Relaxed structures from a DFT study of P on B's site at the As core of the 90° Shockley partial in BAs (F-43m)

They can include metastable forms and reference structures, such as a clean host or a free molecule. Learned potentials proposed many of the starting structures, and made any amorphous part.

The defect in the dipole's cell (As288B287P), relaxed in r2SCAN:
576
Lattice="16.5858 -16.6472 0.0114 18.557 16.6472 -0.0169 0 0 13.5337" pbc="T T T"
As 17.329 -14.216 0.025
B 19.243 -13.516 0.023
As 13.274 -11.457 0.016
B 15.228 -10.749 0.014
B 21.077 -10.709 0.011
As 9.268 -8.688 0.014
As 15.191 -8.668 0.004
As 17.186 -5.875 0.004
As 22.991 -5.916 0.001
B 24.929 -5.267 0.014
B 7.253 -5.173 0.01
B 13.252 -5.17 0.003
B 19.149 -5.189 0.006
As 24.959 -3.227 0.016
As 30.632 -3.204 0.004
As 7.188 -3.081 0.005
As 13.334 -3.081 0.011
As 19.233 -3.114 0.012
B 3.215 -2.434 0.027
B 15.346 -2.401 0.003
B 21.206 -2.439 0.006
As 32.313 -0.379 0.019
As 15.571 -0.328 0.027
B 0.997 0.345 0.038
B 30.341 0.285 0.024
B 17.56 0.355 0.015
As 17.792 2.428 0.014
As 29.978 2.358 0.021
As 6.495 2.486 0.008
As 12.061 2.557 0.026
B 25.818 3.013 0.004
B 19.783 3.116 0.013
B 31.924 3.111 0.014
B 13.997 3.182 0.011
As 25.84 5.126 0
As 14.075 5.231 0.008
As 19.888 5.192 0.01
B 27.833 5.835 0.002
B 16.018 5.907 0.007
B 21.872 5.872 0.011
As 10.254 7.984 -0.008
As 16.052 7.967 0.006
As 21.902 7.957 0.007
B 12.197 8.634 0.001
B 17.993 8.661 0.004
B 23.872 8.65 0.008
As 12.187 10.667 0.007
As 17.975 10.732 0.003
As 23.856 10.747 0.003
B 14.101 11.387 -0.004
B 19.913 11.43 0.003
As 19.838 13.505 0.005
B 15.936 14.181 0.001
B 26.885 -2.602 0.051
As 2.995 -0.344 0.068
B 6.744 0.391 0.08
As 27.088 -0.591 0.196
B 11.598 0.574 0.3
B 9.948 0.567 0.996
As 18.242 -8.729 1.532
As 9.326 2.543 1.528
B 10.272 -5.123 1.649
As 10.298 -3.005 1.592
B 7.368 5.972 1.645
As 14.407 -14.227 1.713
B 16.334 -13.516 1.717
As 16.23 -11.444 1.7
As 22.049 -11.4 1.693
B 12.243 -10.796 1.705
B 18.18 -10.782 1.7
As 12.199 -8.682 1.691
As 23.941 -8.645 1.679
B 8.283 -7.967 1.708
B 14.171 -7.958 1.671
B 25.878 -7.992 1.697
B 20.13 -7.943 1.695
As 25.875 -5.963 1.704
As 14.21 -5.863 1.707
As 20.112 -5.877 1.693
As 8.284 -5.842 1.697
B 27.813 -5.338 1.717
B 16.188 -5.163 1.672
B 22.063 -5.202 1.698
As 27.813 -3.327 1.728
As 4.244 -3.107 1.72
As 16.291 -3.076 1.704
As 22.132 -3.133 1.702
B 29.696 -2.566 1.711
B 24.087 -2.477 1.706
B 6.198 -2.368 1.732
B 18.293 -2.413 1.704
B 12.378 -2.349 1.684
As 29.426 -0.537 1.722
As 24.261 -0.4 1.714
As 18.491 -0.339 1.705
B 20.501 0.341 1.696
B 33.249 0.337 1.697
B 14.687 0.371 1.728
As 26.733 2.302 1.723
As 3.646 2.446 1.71
As 14.896 2.446 1.705
As 20.747 2.411 1.699
B 28.865 2.96 1.704
B 16.859 3.129 1.705
B 22.784 3.07 1.702
B 5.52 3.191 1.691
B 11.176 3.31 1.686
As 28.817 5.1 1.697
As 16.963 5.201 1.699
As 22.856 5.161 1.698
As 11.205 5.314 1.693
B 24.858 5.827 1.708
B 13.142 5.939 1.697
B 18.926 5.892 1.699
As 24.872 7.947 1.699
As 13.161 7.975 1.699
As 18.964 7.967 1.697
B 15.091 8.661 1.696
B 20.923 8.661 1.697
As 15.072 10.716 1.695
As 20.908 10.743 1.697
B 16.994 11.42 1.694
B 22.862 11.453 1.696
As 16.92 13.487 1.692
B 18.832 14.195 1.694
As 18.626 16.286 1.699
As 12.724 -0.278 1.77
B 26.201 0.277 1.767
B 3.97 0.368 1.773
As 6.036 -0.269 1.871
As 9.843 -0.236 3.03
B 9.399 -2.298 3.293
B 8.35 3.28 3.251
As 8.335 5.302 3.314
As 17.335 -14.213 3.41
B 19.246 -13.504 3.411
As 13.257 -11.477 3.401
As 19.171 -11.437 3.401
B 15.225 -10.795 3.402
B 21.085 -10.719 3.394
As 9.266 -8.692 3.398
As 14.996 -8.737 3.399
As 21.063 -8.662 3.393
B 11.233 -7.953 3.388
P 17.158 -7.963 3.398
B 22.989 -7.957 3.378
As 22.995 -5.91 3.39
As 11.244 -5.834 3.371
As 17.185 -5.665 3.397
B 24.935 -5.258 3.392
B 13.237 -5.152 3.401
B 19.191 -5.162 3.396
B 7.304 -5.113 3.399
As 24.966 -3.214 3.404
As 30.646 -3.207 3.407
As 13.3 -3.055 3.41
As 19.25 -3.087 3.397
As 7.295 -2.976 3.395
B 26.898 -2.595 3.414
B 3.199 -2.438 3.404
B 15.329 -2.395 3.408
B 21.218 -2.423 3.398
As 27.123 -0.586 3.357
As 21.407 -0.353 3.401
As 32.351 -0.375 3.388
As 2.976 -0.346 3.42
As 15.546 -0.321 3.444
B 1.003 0.347 3.4
B 23.384 0.287 3.433
B 30.387 0.288 3.362
B 11.784 0.399 3.445
B 17.556 0.357 3.415
As 17.795 2.429 3.396
As 23.726 2.351 3.419
As 29.981 2.353 3.383
As 12.024 2.485 3.373
As 6.472 2.556 3.397
B 25.813 2.988 3.443
B 13.973 3.146 3.393
B 19.788 3.116 3.39
B 31.928 3.097 3.384
As 25.84 5.111 3.419
As 14.063 5.212 3.388
As 19.891 5.194 3.388
B 27.833 5.829 3.394
B 16.011 5.893 3.39
B 21.878 5.876 3.388
B 10.253 5.975 3.376
As 10.257 8 3.385
As 16.047 7.958 3.387
As 21.911 7.967 3.386
B 12.2 8.644 3.394
B 17.989 8.655 3.388
B 23.887 8.668 3.387
As 12.193 10.675 3.402
As 17.972 10.726 3.386
As 23.883 10.78 3.384
B 14.109 11.387 3.395
B 19.908 11.425 3.387
As 19.83 13.499 3.385
B 15.95 14.182 3.386
B 6.925 0.56 3.697
B 8.569 0.558 4.406
As 9.189 2.524 4.929
As 10.285 -3.005 5.043
B 7.377 5.962 5.031
As 14.4 -14.231 5.102
B 16.331 -13.52 5.103
As 16.228 -11.448 5.108
As 22.048 -11.39 5.095
B 12.268 -10.764 5.096
B 18.178 -10.786 5.103
As 12.213 -8.667 5.091
As 23.948 -8.644 5.065
B 8.28 -7.972 5.091
B 14.18 -7.95 5.126
B 25.882 -7.971 5.082
B 20.125 -7.95 5.093
As 14.217 -5.862 5.088
As 20.105 -5.887 5.098
As 25.881 -5.938 5.089
As 8.283 -5.849 5.087
B 27.818 -5.292 5.103
B 16.192 -5.163 5.125
B 22.049 -5.212 5.082
B 10.265 -5.125 5.07
As 27.811 -3.259 5.113
As 22.12 -3.155 5.09
As 4.224 -3.126 5.088
As 16.298 -3.079 5.099
B 24.052 -2.492 5.093
B 29.684 -2.504 5.09
B 6.157 -2.372 5.085
B 18.295 -2.412 5.091
B 12.329 -2.344 5.125
As 24.359 -0.469 5.097
As 29.557 -0.404 5.077
As 18.491 -0.337 5.094
B 20.467 0.348 5.082
B 33.274 0.336 5.083
B 3.85 0.364 5.127
B 14.569 0.377 5.15
As 26.976 2.303 5.112
As 14.881 2.445 5.093
As 20.728 2.418 5.086
As 3.643 2.453 5.094
B 16.855 3.124 5.086
B 22.748 3.093 5.085
B 28.947 3.059 5.088
B 5.524 3.212 5.094
B 11.127 3.181 5.061
As 11.177 5.24 5.063
As 16.961 5.198 5.082
As 22.843 5.173 5.083
As 28.866 5.15 5.082
B 24.843 5.846 5.089
B 13.122 5.904 5.079
B 18.926 5.887 5.081
As 13.149 7.954 5.082
As 18.963 7.962 5.079
As 24.866 7.954 5.082
B 15.087 8.641 5.079
B 20.921 8.654 5.079
As 15.076 10.695 5.078
As 20.904 10.735 5.077
B 16.996 11.415 5.079
B 22.855 11.44 5.076
As 16.929 13.487 5.077
B 18.844 14.195 5.081
As 18.66 16.289 5.087
As 5.801 -0.29 5.176
As 12.491 -0.254 5.245
B 27.551 0.267 5.164
As 18.239 -8.734 5.264
As 8.675 -0.266 6.409
B 9.131 -2.328 6.668
B 23.348 0.285 6.72
B 8.347 3.259 6.662
As 8.327 5.287 6.718
As 17.334 -14.215 6.801
B 19.246 -13.514 6.799
As 13.278 -11.455 6.789
As 19.17 -11.447 6.807
B 15.231 -10.747 6.795
B 21.079 -10.706 6.782
As 9.266 -8.692 6.785
As 15.192 -8.667 6.796
As 21.069 -8.651 6.797
B 11.235 -7.965 6.781
B 17.142 -7.952 6.826
B 22.996 -7.954 6.763
As 11.259 -5.857 6.755
As 17.184 -5.875 6.794
As 22.995 -5.908 6.772
B 24.938 -5.255 6.785
B 7.253 -5.173 6.778
B 13.25 -5.171 6.785
B 19.145 -5.189 6.785
As 24.963 -3.21 6.785
As 30.648 -3.22 6.767
As 7.188 -3.081 6.772
As 13.332 -3.082 6.781
As 19.227 -3.115 6.784
B 26.902 -2.594 6.829
B 3.218 -2.434 6.796
B 15.343 -2.402 6.791
B 21.191 -2.433 6.773
As 21.372 -0.359 6.771
As 32.37 -0.379 6.772
As 3.002 -0.343 6.845
As 15.567 -0.328 6.795
B 1.011 0.346 6.819
B 30.429 0.296 6.759
B 6.743 0.391 6.849
B 17.551 0.355 6.779
As 23.714 2.349 6.756
As 17.788 2.428 6.78
As 29.994 2.362 6.785
As 6.495 2.486 6.776
As 12.062 2.557 6.792
B 25.809 2.979 6.767
B 19.778 3.118 6.777
B 31.935 3.117 6.783
B 13.998 3.181 6.778
As 25.837 5.107 6.765
As 14.076 5.231 6.775
As 19.886 5.193 6.776
B 27.829 5.829 6.769
B 16.019 5.905 6.774
B 21.87 5.873 6.776
B 10.252 5.954 6.75
As 10.256 7.985 6.756
As 16.053 7.965 6.773
As 21.902 7.957 6.774
B 12.195 8.644 6.773
B 23.871 8.649 6.774
B 17.994 8.659 6.772
As 12.187 10.683 6.781
As 17.977 10.729 6.771
As 23.856 10.746 6.77
B 14.11 11.378 6.763
B 19.915 11.429 6.772
As 19.841 13.504 6.775
B 15.949 14.177 6.768
As 27.13 -0.594 7.029
B 11.599 0.573 7.067
B 9.948 0.567 7.762
As 29.442 -0.545 8.325
As 9.327 2.543 8.294
As 23.943 -8.647 8.448
B 10.272 -5.124 8.42
As 10.298 -3.005 8.36
As 24.182 -0.401 8.436
B 7.368 5.97 8.411
As 14.407 -14.224 8.485
B 16.333 -13.509 8.488
As 16.235 -11.438 8.483
As 22.049 -11.401 8.466
B 12.246 -10.791 8.477
B 18.17 -10.738 8.482
As 12.224 -8.679 8.47
As 18.145 -8.664 8.497
B 8.282 -7.969 8.476
B 14.198 -7.967 8.482
B 20.084 -7.954 8.475
B 25.883 -7.998 8.461
As 25.878 -5.972 8.466
As 14.221 -5.873 8.478
As 20.1 -5.891 8.473
As 8.284 -5.843 8.465
B 27.808 -5.315 8.501
B 16.201 -5.186 8.481
B 22.048 -5.211 8.464
As 27.799 -3.289 8.524
As 4.244 -3.108 8.489
As 16.289 -3.105 8.483
As 22.11 -3.144 8.464
B 29.699 -2.569 8.458
B 24.061 -2.487 8.472
B 6.199 -2.368 8.5
B 12.378 -2.35 8.454
B 18.277 -2.42 8.475
As 12.724 -0.279 8.538
As 18.456 -0.344 8.48
B 20.437 0.341 8.46
B 33.244 0.339 8.471
B 3.973 0.367 8.547
B 14.687 0.37 8.499
As 26.724 2.294 8.506
As 3.647 2.444 8.484
As 14.896 2.445 8.472
As 20.728 2.41 8.468
B 28.865 2.966 8.467
B 16.858 3.128 8.473
B 22.767 3.077 8.464
B 5.521 3.191 8.459
B 11.177 3.31 8.452
As 28.818 5.104 8.461
As 16.962 5.2 8.467
As 22.849 5.163 8.466
As 11.206 5.313 8.458
B 24.854 5.822 8.471
B 13.143 5.939 8.463
B 18.925 5.892 8.467
As 24.871 7.944 8.464
As 13.161 7.975 8.465
As 18.963 7.967 8.465
B 15.091 8.66 8.464
B 20.922 8.66 8.464
As 15.073 10.714 8.464
As 20.908 10.743 8.465
B 16.995 11.418 8.463
B 22.862 11.452 8.464
As 16.922 13.485 8.461
B 18.833 14.195 8.465
As 18.625 16.286 8.478
As 6.038 -0.269 8.641
B 26.158 0.267 8.595
As 9.843 -0.236 9.797
B 8.351 3.278 10.017
B 22.976 -7.975 10.143
As 11.249 -5.836 10.138
B 9.399 -2.298 10.06
As 32.278 -0.386 10.127
B 23.301 0.292 10.131
B 30.25 0.295 10.102
As 29.963 2.368 10.144
As 12.024 2.485 10.141
B 31.92 3.108 10.149
As 8.336 5.3 10.081
B 10.254 5.972 10.143
B 15.937 14.18 10.149
As 17.332 -14.213 10.179
B 19.241 -13.501 10.179
As 13.274 -11.459 10.166
As 19.157 -11.435 10.169
B 15.228 -10.749 10.168
B 21.074 -10.721 10.161
As 9.271 -8.691 10.164
As 15.195 -8.666 10.165
As 21.048 -8.664 10.158
B 11.24 -7.955 10.154
B 17.147 -7.961 10.164
As 17.179 -5.886 10.164
As 22.977 -5.936 10.152
B 24.917 -5.311 10.151
B 13.242 -5.156 10.168
B 19.14 -5.196 10.161
B 7.304 -5.113 10.166
As 24.926 -3.292 10.152
As 30.633 -3.201 10.172
As 13.302 -3.06 10.178
As 19.222 -3.123 10.161
As 7.295 -2.977 10.162
B 26.827 -2.597 10.224
B 3.198 -2.439 10.173
B 15.33 -2.402 10.177
B 21.185 -2.441 10.156
As 21.342 -0.365 10.151
As 2.971 -0.348 10.192
As 15.54 -0.327 10.217
B 0.993 0.348 10.174
B 11.785 0.399 10.212
B 17.542 0.355 10.19
As 17.789 2.428 10.167
As 23.705 2.355 10.179
As 6.474 2.554 10.164
B 25.807 2.997 10.214
B 13.973 3.145 10.16
B 19.781 3.118 10.16
As 25.835 5.116 10.185
As 14.063 5.21 10.154
As 19.889 5.196 10.158
B 27.832 5.83 10.158
B 16.011 5.893 10.158
B 21.875 5.879 10.156
As 10.258 7.995 10.151
As 16.046 7.958 10.155
As 21.91 7.969 10.154
B 12.199 8.641 10.159
B 17.989 8.655 10.156
B 23.886 8.668 10.153
As 12.19 10.672 10.17
As 17.971 10.726 10.155
As 23.884 10.78 10.151
B 14.102 11.39 10.16
B 19.908 11.424 10.155
As 19.829 13.498 10.154
As 26.514 -0.589 10.446
B 6.928 0.559 10.465
B 8.57 0.558 11.173
As 24.248 -0.557 11.718
As 9.19 2.523 11.696
As 12.24 -8.662 11.845
As 18.14 -8.67 11.833
As 23.946 -8.651 11.828
B 14.207 -7.958 11.849
B 20.078 -7.965 11.846
B 25.88 -7.983 11.849
As 20.092 -5.904 11.848
B 16.209 -5.185 11.85
B 22.035 -5.233 11.844
B 10.266 -5.125 11.833
As 22.088 -3.181 11.845
As 10.285 -3.005 11.809
B 24.029 -2.573 11.836
As 29.463 -0.41 11.84
B 33.202 0.335 11.842
B 11.127 3.181 11.828
As 11.177 5.239 11.83
As 28.869 5.161 11.847
B 13.122 5.901 11.844
B 18.925 5.888 11.85
B 7.375 5.957 11.797
As 13.15 7.949 11.846
As 18.962 7.963 11.848
As 24.865 7.958 11.847
B 15.085 8.644 11.846
B 20.921 8.654 11.847
As 15.07 10.702 11.846
As 20.904 10.735 11.844
B 16.991 11.419 11.845
B 22.855 11.439 11.843
As 16.918 13.491 11.845
B 18.835 14.196 11.846
As 18.621 16.286 11.845
As 14.385 -14.229 11.864
B 16.32 -13.518 11.867
As 16.227 -11.444 11.858
As 22.046 -11.393 11.856
B 12.271 -10.757 11.855
B 18.164 -10.744 11.855
B 8.281 -7.972 11.855
As 25.874 -5.955 11.856
As 14.23 -5.871 11.851
As 8.284 -5.849 11.853
B 27.81 -5.306 11.868
As 27.79 -3.276 11.887
As 4.224 -3.127 11.855
As 16.302 -3.108 11.855
B 29.653 -2.501 11.853
B 6.157 -2.373 11.852
B 18.291 -2.419 11.854
B 12.329 -2.344 11.889
As 5.802 -0.291 11.942
As 18.488 -0.344 11.866
B 20.467 0.347 11.851
B 3.851 0.363 11.892
B 14.567 0.377 11.918
As 26.972 2.338 11.891
As 3.643 2.45 11.856
As 14.88 2.445 11.861
As 20.726 2.417 11.854
B 16.854 3.125 11.855
B 22.746 3.093 11.852
B 28.944 3.073 11.858
B 5.524 3.21 11.86
As 16.96 5.199 11.851
As 22.843 5.176 11.85
B 24.842 5.853 11.855
As 12.49 -0.254 12.013
B 27.495 0.295 11.971
As 8.676 -0.266 13.176
B 9.131 -2.328 13.434
B 8.347 3.259 13.43
As 19.167 -11.449 13.532
As 21.066 -8.655 13.524
B 11.237 -7.963 13.525
B 17.142 -7.952 13.506
B 22.992 -7.96 13.524
As 11.26 -5.855 13.517
As 21.428 -0.367 13.511
B 23.465 0.3 13.5
As 23.744 2.366 13.515
As 8.326 5.286 13.485
B 10.251 5.953 13.519
